Q: What does r2SCAN give for Bi incorporated on the Ca sublattice (BiCa) in fluorite calcium fluoride?
A: The local magnetic moment on the Bi atom in charge state +2, within its PAW sphere is 0.22 Bohr magnetons and the local magnetic moment on the Bi atom in charge state -2, within its PAW sphere is 0.55 Bohr magnetons.